At the r²SCAN+rVV10 level, tetragonal Nb₂Fe₂SnTe (space group P4̄m2, #115) shows a magnetization M of 0.0 μB per atom. According to HSE06+D3, orthorhombic (NO)(BF₄) (space group P2₁2₁2₁, #19) has a magnetization M of 0.0 μB per atom. According to DFT-r2SCAN, monoclinic Be₂Si₅N₈ (space group P2₁/m, #11) has a magnetization M of 0.0 μB per atom. According to r²SCAN+rVV10, AgSbTe2 (space group R3m) has a magnetization M of 0.0 μB per atom. At the DFT-r2SCAN level, hexagonal Zr₂AsTe (space group P6₃/mmc, #194) shows a magnetization M of 0.0 μB per atom. According to DFT-r2SCAN, hexagonal SrNi₉ (space group P6̄, #174) (remark: the magnetic order is undecided) has a magnetization M of 0.6 μB per atom. At the DFT-r2SCAN level, Ti3Sb4O12 (space group I-43d) shows a magnetization M of 0.0 μB per atom. According to DFT-r2SCAN, trigonal VFe₂Al₃ (space group P3̄m1, #164) has a magnetization M of 0.0 μB per atom. At the HSE06+D3 level, MgMo2(OH)Te4Br (space group P3m1) shows a magnetization M of 0.0 μB per atom. According to r²SCAN+rVV10, LiIn2GaAs2Se2 (space group P-4m2) has a magnetization M of 0.0 μB per atom. According to DFT-PBEsol, monoclinic CdZr₄N₆ (space group C2/m, #12) has a magnetization M of 0.0 μB per atom. According to DFT-r2SCAN, monoclinic Ti₂N₂F (space group C2/c, #15) has a magnetization M of 0.0 μB per atom. According to r²SCAN+rVV10, Sr4Au2BiAs (space group P4/mmm) has a magnetization M of 0.0 μB per atom. At the DFT-r2SCAN level, cubic BaO (space group F4̄3m, #216) shows a magnetization M of 0.0 μB per atom. At the DFT-r2SCAN level, cubic NiRh₃Be₁₆Al₄ (space group P4̄3m, #215) shows a magnetization M of 0.0 μB per atom. At the r²SCAN+rVV10 level, orthorhombic SiO(SO₃) (space group Pna2₁, #33) shows a magnetization M of 0.0 μB per atom. At the DFT-r2SCAN level, RbB2PO6 (space group I-42d) shows a magnetization M of 0.0 μB per atom. At the DFT-r2SCAN level, trigonal CaTm₁₂H₄O₁₁F₁₂ (space group P3m1, #156) (remark: 4f moments left out) shows a magnetization M of 0.0 μB per atom. At the DFT-r2SCAN level, Ti2Fe4GaAs (space group P4/mmm) shows a magnetization M of 0.0 μB per atom. According to r²SCAN+rVV10, orthorhombic MgAl₂GeN₄ (space group Pmn2₁, #31) has a magnetization M of 0.0 μB per atom. According to r²SCAN+U, rhombohedral Bi₇Mo₇O₃₀ (space group R3, #146) (remark: the magnetic order is undecided) has a magnetization M of 0.1 μB per atom. According to DFT-r2SCAN, HgZnBe2S4 (space group I-42m) has a magnetization M of 0.0 μB per atom. At the DFT-r2SCAN level, tetragonal RuSi₂ (space group P4/mmm, #123) shows a magnetization M of 0.0 μB per atom. According to DFT-r2SCAN, triclinic SrGe₂O₅ (space group P1̄, #2) has a magnetization M of 0.0 μB per atom.